First-principles data

At the r²SCAN, of the electrons alone, at long wavelengths level, 1T-ZrS2 shows a RI of 2.744 and a birefringence of 0.925. Measurements on it find a refractive index of 1.74 (at 589 nm, least principal value).
According to r²SCAN+rVV10, PrRuRh2B2 [P6222] has a largest intraband plasma frequency of 5.06 eV and an ω_p,max/ω_p,mid of 1.8.
At the HSE06 level, CsPbBO3 [P2_13] shows a theoretical bandgap of 4.59 eV.
According to PBE, Na3PtAu2In3 [P-62m] has a magnetic moment per atom of 0.00 μ_B/atom.
According to r²SCAN, of the electrons alone, AgLaTe2 [P-421m] has a RI of 2.931 and a birefringence of 0.169.
At the AMSET without the carriers' screening of phonons (r²SCAN's bands fitted to HSE06's, with spin-orbit coupling) level, Li2CoRhS4 [P2/m] (temperature: 300, bands: hse06, carriers: holes, doping: 19) shows an AMSET-calculated hole mobility μ_h at 300 K of 97 cm2/V·s, a second-best-axis μ_p at 300 K computed with AMSET of 111 cm2/V·s, a relative contribution of polar optical phonons to hole scattering in the pure crystal at 300 K of 97 %, an intrinsic hole–polar-phonon scattering rate at 300 K of 22.2 per ps, an AMSET-calculated mobility at 300 K for a hole concentration of 10¹⁹ cm⁻³ of 47 cm2/V·s and an AMSET electrical conductivity at 300 K for a hole concentration of 10¹⁹ cm⁻³ of 75 S/cm.
According to r2SCAN, Cs2MgBr4 [Fd-3m] has a volume per atom of 43.6 Å3/atom.
According to HSE06, ScOBr [Cmcm] has a theoretical E_g^dir of 4.94 eV.
According to PBEsol with the coupling to phonons, NbBeSi [P-6m2] has a linear specific heat coefficient of 3.31 mJ/(mol K²).
According to r2SCAN, LaAuPb2 [P4/nmm] has a volume per atom of 27.9 Å3/atom.
According to r2SCAN, Ti2NH3 [P-3m1] has a theoretical density of 4.58 g cm⁻³, an E_coh per atom of 4.28 eV atom⁻¹ and a density of states at the Fermi level of 0.376 per eV per atom.
According to r²SCAN+rVV10, GaAlF6 [R-3] (remark: without LO-TO splitting) has an ω_max(Γ) of 678 cm-1.
According to r²SCAN+rVV10, TaS3 [P2_1/m] has a theoretical bandgap of 0.14 eV. When TaS3 (orthorhombic, C2221) is measured, the band gap is 0.14 eV (Peierls (CDW) gap 2Δ, below the Peierls transition, resistivity).
According to r2SCAN, La2Ga2I [P63/mmc] has a resistivity ρ at 300 K of 55.2 μΩ-cm.
According to HSE06, on the structure from r²SCANh, of the electrons alone, at long wavelengths, K2Cd(TeO3)2 [R-3m] has a refractive index from the HSE06 hybrid functional of 1.760 and a birefringence Δn calculated with HSE06 of 0.203.
According to r2SCAN, CaNbN2 [R-3m] has an E_f of -1.37 eV atom⁻¹.